DFT results

According to a collision-limit estimate on CCSD(T)//PBE0-D3(BJ), the gas-phase reaction PCl2(NiPr2) → PCl2 + NiPr2 (remark: not checked against measurements) has a common logarithm of an upper bound on the high-pressure-limit rate constant in s⁻¹ at 200 °C of -12.9, a common logarithm of an upper bound on the high-pressure-limit rate constant in s⁻¹ at 300 °C of -7.1 and a common logarithm of an upper bound on the high-pressure-limit rate constant in s⁻¹ at 400 °C of -3.0.

According to a collision-limit estimate on r²SCAN-D4//PBE0-D3(BJ), the gas-phase reaction GaCl2(OSiH3) → GaCl2 + OSiH3 (remark: not checked against measurements) has a common logarithm of an upper bound on the high-pressure-limit rate constant in s⁻¹ at 200 °C of -26.1, a common logarithm of an upper bound on the high-pressure-limit rate constant in s⁻¹ at 300 °C of -18.3 and a common logarithm of an upper bound on the high-pressure-limit rate constant in s⁻¹ at 400 °C of -12.8.

At the a collision-limit estimate on ωB97M(2)//PBE0-D3(BJ) level, the gas-phase reaction GeH2Br2 → GeH2Br + Br (remark: not checked against measurements) shows a common logarithm of an upper bound on the high-pressure-limit rate constant in s⁻¹ at 200 °C of -20.2, a common logarithm of an upper bound on the high-pressure-limit rate constant in s⁻¹ at 300 °C of -13.8 and a common logarithm of an upper bound on the high-pressure-limit rate constant in s⁻¹ at 400 °C of -9.2.

According to a collision-limit estimate on PBE0-D3(BJ), the gas-phase reaction In(NH2)3 → In(NH2)2 + NH2 (remark: not checked against measurements) has a common logarithm of an upper bound on the high-pressure-limit rate constant in s⁻¹ at 200 °C of -12.9, a common logarithm of an upper bound on the high-pressure-limit rate constant in s⁻¹ at 300 °C of -7.5 and a common logarithm of an upper bound on the high-pressure-limit rate constant in s⁻¹ at 400 °C of -3.6.

At the a collision-limit estimate on CCSD(T)//PBE0-D3(BJ) level, the gas-phase reaction AlMe2(OH) → AlMe2 + OH (remark: not checked against measurements) shows a common logarithm of an upper bound on the high-pressure-limit rate constant in s⁻¹ at 200 °C of -43.0, a common logarithm of an upper bound on the high-pressure-limit rate constant in s⁻¹ at 300 °C of -32.5 and a common logarithm of an upper bound on the high-pressure-limit rate constant in s⁻¹ at 400 °C of -25.1.

According to a collision-limit estimate on PBE0-D3(BJ), the gas-phase reaction Co(iPr-fmd)3 → Co(iPr-fmd)2 + iPr-fmd (iPr-fmd: N,N'-diisopropylformamidinato) (remark: not checked against measurements; the functionals disagree widely) has a common logarithm of an upper bound on the high-pressure-limit rate constant in s⁻¹ at 200 °C of 9.3 and a common logarithm of an upper bound on the high-pressure-limit rate constant in s⁻¹ at 300 °C of 11.8.

At the a collision-limit estimate on PBE0-D3(BJ) level, the gas-phase reaction Ta(SiMe3)Cl4 → TaCl4 + SiMe3 (remark: not checked against measurements) shows a common logarithm of an upper bound on the high-pressure-limit rate constant in s⁻¹ at 200 °C of -2.2, a common logarithm of an upper bound on the high-pressure-limit rate constant in s⁻¹ at 300 °C of 1.5 and a common logarithm of an upper bound on the high-pressure-limit rate constant in s⁻¹ at 400 °C of 4.1.

According to a collision-limit estimate on PBE0-D3(BJ), the gas-phase reaction HfCl2 → HfCl + Cl (remark: not checked against measurements; spin-orbit coupling is treated only roughly) has a common logarithm of an upper bound on the high-pressure-limit rate constant in s⁻¹ at 200 °C of -41.2, a common logarithm of an upper bound on the high-pressure-limit rate constant in s⁻¹ at 300 °C of -31.2 and a common logarithm of an upper bound on the high-pressure-limit rate constant in s⁻¹ at 400 °C of -24.2.

According to a collision-limit estimate on ωB97M(2)//PBE0-D3(BJ), the gas-phase reaction Hf(NiPr2)4 → Hf(NiPr2)3 + NiPr2 (remark: not checked against measurements; the functionals disagree widely) has a common logarithm of an upper bound on the high-pressure-limit rate constant in s⁻¹ at 200 °C of -18.6, a common logarithm of an upper bound on the high-pressure-limit rate constant in s⁻¹ at 300 °C of -11.6 and a common logarithm of an upper bound on the high-pressure-limit rate constant in s⁻¹ at 400 °C of -6.7.

According to a collision-limit estimate on r²SCAN-D4//PBE0-D3(BJ), the gas-phase reaction Cd(NMe2)2 → Cd(NMe2) + NMe2 (remark: not checked against measurements) has a common logarithm of an upper bound on the high-pressure-limit rate constant in s⁻¹ at 200 °C of 0.4, a common logarithm of an upper bound on the high-pressure-limit rate constant in s⁻¹ at 300 °C of 3.8 and a common logarithm of an upper bound on the high-pressure-limit rate constant in s⁻¹ at 400 °C of 6.2.

According to a collision-limit estimate on r²SCAN-D4//PBE0-D3(BJ), the gas-phase reaction InEt2(hmds) → InEt2 + hmds (hmds: bis(trimethylsilyl)amido) (remark: not checked against measurements) has a common logarithm of an upper bound on the high-pressure-limit rate constant in s⁻¹ at 200 °C of -14.7, a common logarithm of an upper bound on the high-pressure-limit rate constant in s⁻¹ at 300 °C of -8.4 and a common logarithm of an upper bound on the high-pressure-limit rate constant in s⁻¹ at 400 °C of -3.9.

According to a collision-limit estimate on CCSD(T)//PBE0-D3(BJ), the gas-phase reaction Hf(MeCp)2Me(OMe) → Hf(MeCp)Me(OMe) + MeCp (remark: not checked against measurements) has a common logarithm of an upper bound on the high-pressure-limit rate constant in s⁻¹ at 200 °C of -22.2, a common logarithm of an upper bound on the high-pressure-limit rate constant in s⁻¹ at 300 °C of -14.6 and a common logarithm of an upper bound on the high-pressure-limit rate constant in s⁻¹ at 400 °C of -9.2.

According to a collision-limit estimate on CCSD(T)//PBE0-D3(BJ), the gas-phase reaction ZrMe(OMe)3 → Zr(OMe)3 + Me (remark: not checked against measurements) has a common logarithm of an upper bound on the high-pressure-limit rate constant in s⁻¹ at 200 °C of -13.9, a common logarithm of an upper bound on the high-pressure-limit rate constant in s⁻¹ at 300 °C of -8.2 and a common logarithm of an upper bound on the high-pressure-limit rate constant in s⁻¹ at 400 °C of -4.2.

According to a collision-limit estimate on ωB97M-V//PBE0-D3(BJ), the gas-phase reaction CF2 → CF + F (remark: not checked against measurements) has a common logarithm of an upper bound on the high-pressure-limit rate constant in s⁻¹ at 200 °C of -40.7, a common logarithm of an upper bound on the high-pressure-limit rate constant in s⁻¹ at 300 °C of -30.6 and a common logarithm of an upper bound on the high-pressure-limit rate constant in s⁻¹ at 400 °C of -23.5.

According to a collision-limit estimate on ωB97M(2)//PBE0-D3(BJ), the gas-phase reaction Zr(iPr)(OMe)3 → Zr(OMe)3 + iPr (remark: not checked against measurements) has a common logarithm of an upper bound on the high-pressure-limit rate constant in s⁻¹ at 200 °C of -8.6, a common logarithm of an upper bound on the high-pressure-limit rate constant in s⁻¹ at 300 °C of -3.5 and a common logarithm of an upper bound on the high-pressure-limit rate constant in s⁻¹ at 400 °C of 0.0.

According to a collision-limit estimate on ωB97M-V//PBE0-D3(BJ), the gas-phase reaction La(SiH3)3 → La(SiH3)2 + SiH3 (remark: not checked against measurements) has a common logarithm of an upper bound on the high-pressure-limit rate constant in s⁻¹ at 200 °C of -8.0, a common logarithm of an upper bound on the high-pressure-limit rate constant in s⁻¹ at 300 °C of -3.6 and a common logarithm of an upper bound on the high-pressure-limit rate constant in s⁻¹ at 400 °C of -0.5.

At the a collision-limit estimate on r²SCAN-D4//PBE0-D3(BJ) level, the gas-phase reaction RuCpH(CO)2 → RuCpH(CO) + CO (remark: not checked against measurements) shows a common logarithm of an upper bound on the high-pressure-limit rate constant in s⁻¹ at 200 °C of -11.2, a common logarithm of an upper bound on the high-pressure-limit rate constant in s⁻¹ at 300 °C of -6.0 and a common logarithm of an upper bound on the high-pressure-limit rate constant in s⁻¹ at 400 °C of -2.4.

At the a collision-limit estimate on r²SCAN-D4//PBE0-D3(BJ) level, the gas-phase reaction Ir(Me-amd)(cod) → Ir(cod) + Me-amd (Me-amd: N,N'-dimethylacetamidinato, cod: 1,5-cyclooctadiene) (remark: not checked against measurements) shows a common logarithm of an upper bound on the high-pressure-limit rate constant in s⁻¹ at 200 °C of -28.5, a common logarithm of an upper bound on the high-pressure-limit rate constant in s⁻¹ at 300 °C of -19.9 and a common logarithm of an upper bound on the high-pressure-limit rate constant in s⁻¹ at 400 °C of -13.8.

At the a collision-limit estimate on ωB97M-V//PBE0-D3(BJ) level, the gas-phase reaction SnMeCl3 → SnMeCl2 + Cl (remark: not checked against measurements) shows a common logarithm of an upper bound on the high-pressure-limit rate constant in s⁻¹ at 200 °C of -23.4, a common logarithm of an upper bound on the high-pressure-limit rate constant in s⁻¹ at 300 °C of -16.3 and a common logarithm of an upper bound on the high-pressure-limit rate constant in s⁻¹ at 400 °C of -11.3.

According to a collision-limit estimate on PBE0-D3(BJ), the gas-phase reaction Mo(PhEt)(CO)3 → Mo(PhEt)(CO)2 + CO (PhEt: ethylbenzene) (remark: not checked against measurements) has a common logarithm of an upper bound on the high-pressure-limit rate constant in s⁻¹ at 200 °C of -7.6, a common logarithm of an upper bound on the high-pressure-limit rate constant in s⁻¹ at 300 °C of -3.1 and a common logarithm of an upper bound on the high-pressure-limit rate constant in s⁻¹ at 400 °C of 0.1.

At the a collision-limit estimate on CCSD(T)//PBE0-D3(BJ) level, the gas-phase reaction Cu(hfac)(CO) → Cu(hfac) + CO (hfac: hexafluoroacetylacetonato) (remark: not checked against measurements) shows a common logarithm of an upper bound on the high-pressure-limit rate constant in s⁻¹ at 200 °C of 0.9, a common logarithm of an upper bound on the high-pressure-limit rate constant in s⁻¹ at 300 °C of 3.8 and a common logarithm of an upper bound on the high-pressure-limit rate constant in s⁻¹ at 400 °C of 5.9.

According to a collision-limit estimate on ωB97M(2)//PBE0-D3(BJ), the gas-phase reaction Zn(allyl)2 → Zn(allyl) + allyl (remark: not checked against measurements) has a common logarithm of an upper bound on the high-pressure-limit rate constant in s⁻¹ at 200 °C of -7.3, a common logarithm of an upper bound on the high-pressure-limit rate constant in s⁻¹ at 300 °C of -2.6 and a common logarithm of an upper bound on the high-pressure-limit rate constant in s⁻¹ at 400 °C of 0.7.

According to a collision-limit estimate on PBE0-D3(BJ), the gas-phase reaction Cr(CO)5(SMe2) → Cr(CO)5 + Me2S (remark: not checked against measurements) has a common logarithm of an upper bound on the high-pressure-limit rate constant in s⁻¹ at 200 °C of 2.9, a common logarithm of an upper bound on the high-pressure-limit rate constant in s⁻¹ at 300 °C of 5.7 and a common logarithm of an upper bound on the high-pressure-limit rate constant in s⁻¹ at 400 °C of 7.6.

According to a collision-limit estimate on CCSD(T)//PBE0-D3(BJ), the gas-phase reaction GaEt3(OMe2) → GaEt3 + Me2O (remark: not checked against measurements) has a common logarithm of an upper bound on the high-pressure-limit rate constant in s⁻¹ at 200 °C of 11.7 and a common logarithm of an upper bound on the high-pressure-limit rate constant in s⁻¹ at 300 °C of 12.7.

According to a collision-limit estimate on r²SCAN-D4//PBE0-D3(BJ), the gas-phase reaction AsMe → As + Me (remark: not checked against measurements) has a common logarithm of an upper bound on the high-pressure-limit rate constant in s⁻¹ at 200 °C of -9.3, a common logarithm of an upper bound on the high-pressure-limit rate constant in s⁻¹ at 300 °C of -4.9 and a common logarithm of an upper bound on the high-pressure-limit rate constant in s⁻¹ at 400 °C of -1.8.

According to a collision-limit estimate on PBE0-D3(BJ), the gas-phase reaction Rh(iPr-amd)(CO)2 → Rh(CO)2 + iPr-amd (iPr-amd: N,N'-diisopropylacetamidinato) (remark: not checked against measurements) has a common logarithm of an upper bound on the high-pressure-limit rate constant in s⁻¹ at 200 °C of -20.7, a common logarithm of an upper bound on the high-pressure-limit rate constant in s⁻¹ at 300 °C of -13.4 and a common logarithm of an upper bound on the high-pressure-limit rate constant in s⁻¹ at 400 °C of -8.2.

At the a collision-limit estimate on ωB97M-V//PBE0-D3(BJ) level, the gas-phase reaction Ni(CO)3(NCMe) → Ni(CO)3 + MeCN (NCMe: acetonitrile) (remark: not checked against measurements; unsure, as CCSD(T) disagrees; at the collision or kT/h limit) shows a common logarithm of an upper bound on the high-pressure-limit rate constant in s⁻¹ at 400 °C of 13.1.

At the a collision-limit estimate on ωB97M-V//PBE0-D3(BJ) level, the gas-phase reaction PdBr → Pd + Br (remark: not checked against measurements) shows a common logarithm of an upper bound on the high-pressure-limit rate constant in s⁻¹ at 200 °C of -10.3, a common logarithm of an upper bound on the high-pressure-limit rate constant in s⁻¹ at 300 °C of -6.1 and a common logarithm of an upper bound on the high-pressure-limit rate constant in s⁻¹ at 400 °C of -3.1.

At the a collision-limit estimate on ωB97M(2)//PBE0-D3(BJ) level, the gas-phase reaction TiCl3(NH2) → TiCl2(NH2) + Cl (remark: not checked against measurements) shows a common logarithm of an upper bound on the high-pressure-limit rate constant in s⁻¹ at 200 °C of -26.5, a common logarithm of an upper bound on the high-pressure-limit rate constant in s⁻¹ at 300 °C of -19.0 and a common logarithm of an upper bound on the high-pressure-limit rate constant in s⁻¹ at 400 °C of -13.7.

At the a collision-limit estimate on ωB97M-V//PBE0-D3(BJ) level, the gas-phase reaction BaF2 → BaF + F (remark: not checked against measurements) shows a common logarithm of an upper bound on the high-pressure-limit rate constant in s⁻¹ at 200 °C of -49.6, a common logarithm of an upper bound on the high-pressure-limit rate constant in s⁻¹ at 300 °C of -38.2 and a common logarithm of an upper bound on the high-pressure-limit rate constant in s⁻¹ at 400 °C of -30.1.

At the a collision-limit estimate on PBE0-D3(BJ) level, the gas-phase reaction GeF4(py) → GeF4 + pyridine (py: pyridine) (remark: not checked against measurements) shows a common logarithm of an upper bound on the high-pressure-limit rate constant in s⁻¹ at 200 °C of 9.2, a common logarithm of an upper bound on the high-pressure-limit rate constant in s⁻¹ at 300 °C of 10.7 and a common logarithm of an upper bound on the high-pressure-limit rate constant in s⁻¹ at 400 °C of 11.7.

According to a collision-limit estimate on ωB97M(2)//PBE0-D3(BJ), the gas-phase reaction [Zn(SH)2]2 → 2 Zn(SH)2 (remark: not checked against measurements) has a common logarithm of an upper bound on the high-pressure-limit rate constant in s⁻¹ at 200 °C of 7.5, a common logarithm of an upper bound on the high-pressure-limit rate constant in s⁻¹ at 300 °C of 9.5 and a common logarithm of an upper bound on the high-pressure-limit rate constant in s⁻¹ at 400 °C of 10.8.